Simulation summary

Crystal	System	Theory	Remark	Result
free-standing (110) slab of tetragonal (P42/nmc) HfO₂ with 6 cation layers	indexed on a 3.6 × 3.6 × 5.2 Å cell, at -1.5% biaxial strain, bare	HSE06 on r2SCAN+rVV10 geometries	not checked against measurements; it may have no barrier to the lower form; only metastable; the k-mesh can miss a band edge	mean ionization potential (IP) of the top and bottom surfaces 8.46 eV; E_vac − E_CBM averaged over both faces 3.24 eV; computed band-gap energy (counting any surface states) 5.2 eV
a free-standing (100) film of 8 cation layers cut from non-polar orthorhombic (Pbcn) Hf0.5Zr0.5O2	indexed on a 4.9 × 5.7 × 5.2 Å cell, Hf and Zr in alternate planes, bare	one-shot HSE06 on r2SCAN+rVV10 orbitals and geometries	not checked against measurements; the k-mesh can miss a band edge	mean ionization potential (IP) of the top and bottom surfaces 8.34 eV; E_vac − E_CBM averaged over both faces 2.68 eV; computed band-gap energy (counting any surface states) 5.7 eV
free-standing (101) slab of nonpolar orthorhombic (Pbcn) ZrO₂ with 8 cation layers	indexed on a 5.0 × 5.6 × 5.2 Å cell, with 2 H2O taken up on each face per 41 Å² cell	r2SCAN+rVV10	not checked against measurements; the Pbcn crystal isn't quite a minimum; it may have no barrier to the lower form; sensitive to the arrangement of H; only metastable; the k-mesh can miss a band edge	mean ionization potential (IP) of the top and bottom surfaces 6.91 eV; E_vac − E_CBM averaged over both faces 2.22 eV; computed band-gap energy (counting any surface states) 4.7 eV
a free-standing (112) film of 6 cation layers cut from anatase (I41/amd) TiO2	with 3 HF taken up on each face per 29 Å² cell	one-shot HSE06 on r2SCAN+rVV10 orbitals and geometries	this method missed its lab check; some molecules are loosely bound and turn easily; sensitive to the arrangement of H; the k-mesh can miss a band edge	ionisation energy from the bulk band edge (mean of both faces) 8.79 eV